{"compound": "amorphous SiO2 with 4.1 OH per nm²", "system": "reaction O-H* + Ir(MeCp)(chd) → O-Ir(chd)* + MeCpH (Ir(MeCp)(chd) = (1,3-cyclohexadiene)(methylcyclopentadienyl)iridium) at a full inhibitor layer of (dimethylamino)trimethylsilane (bound by SiMe3(NMe2) + H* → SiC3H9* + C2H7N; 2.8 per nm²), 1.45 nm² cell, gas at 10 Pa", "method": "transition-state theory on r2SCAN+rVV10", "remark": "not checked against measurements; from a constrained structure, not a true saddle; one patch of a glass that a learned potential made; the final products' energy is unknown; the slab has a lower form; with estimated vibrations", "log10(net TOF / s⁻¹) at 150 °C, without competing reactions": -39.7, "log10(net TOF / s⁻¹) at 250 °C, without competing reactions": -32.3, "log10(net TOF / s⁻¹) at 350 °C, without competing reactions": -27.2}
{"compound": "Cu (111), bare", "system": "reaction C8H17S* + H2O → OctSH + OH* at a full inhibitor layer of 1-octanethiol (bound by OctSH → C8H17S* + ½ H2; 6.1 per nm²), 1.48 nm² cell", "method": "RPBE//r2SCAN+rVV10", "remark": "r2SCAN+rVV10 missed its lab check on layers' densities and losses; a higher saddle may lie on the way; a lower path may exist", "apparent activation energy relative to the separated reactants [eV]": 1.99, "greatest barrier out of a local minimum on the reaction path [eV]": 0.75}
{"compound": "W (110), bare", "system": "reaction C6H18NSi2* → CH2* + C5H16NSi2* at a full inhibitor layer of hexamethyldisilazane (bound by SiMe3(NHSiMe3) → Si2C6H18N* + ½ H2; 2.0 per nm²), 1.48 nm² cell", "method": "transition-state theory on rev-vdW-DF2//r2SCAN+rVV10", "remark": "r2SCAN+rVV10 missed its lab check on layers' densities and losses; some of the layer's molecules broke further as it was packed; with estimated vibrations", "Arrhenius Ea,fwd at 250 °C [eV]": 0.16, "log10(kf/s⁻¹) at 250 °C": 11.2, "log10(r_fwd / s⁻¹) per site at 250 °C, reverse reaction neglected": 11.2}
{"compound": "Ru (0001), bare", "system": "reaction C4H7O2* + H2 → nPrCOOH + H* at a full inhibitor layer of butanoic acid (bound by nPrCOOH → C4H7O2* + ½ H2; 6.3 per nm²), 1.57 nm² cell, gas at 10 Pa", "method": "transition-state theory on rev-vdW-DF2//r2SCAN+rVV10", "remark": "r2SCAN+rVV10 missed its lab check on layers' densities and losses", "Arrhenius activation energy referenced to the adsorbed state at 250 °C [eV]": 0.83, "base-10 logarithm of the unimolecular rate constant from the adsorbed state in s⁻¹ at 250 °C": 4.8, "log10 of the backward rate constant (s⁻¹) at 250 °C": 11.4, "Arrhenius activation energy for desorption of the gaseous product at 250 °C [eV]": 0.94, "log10 of the desorption rate constant of the gaseous product in s⁻¹ at 250 °C": 11.3, "log10 of the reaction probability per surface collision at 250 °C": -8.4}